| Formula | Space group | Case | Theory | Remark | Result |
|---|---|---|---|---|---|
| bixbyite In2O3 | Ia-3, cubic | Fe substituting for In, charge 0, spin 5/2, on the In site with 6 O at a mean 2.19 Å, about C2 symmetry, nucleus: In with 6 O at 2.13 to 2.24 Å, 3.83 Å from the atom with the most spin, mean of 2 alike | PBEsol on HSE06 geometries | the sign means little, as η is near 1 | quadrupolar coupling constant C_Q of ¹¹⁵In -100 MHz |
| InGaZnO4 | P2/m, monoclinic | Zn-Zn pair (Zn_Ga–Zn_Ga), Ga and Zn ordered in rows, charge 0, spin 1, about C2h symmetry, nucleus: In with 6 O at 2.15 to 2.21 Å, 4.62 Å from the atom with the most spin, mean of 4 alike | r²SCAN on HSE06 geometries | - | quadrupolar coupling constant C_Q of ¹¹⁵In 149 MHz; Voronoi atomic spin population ρ 0.000 electrons |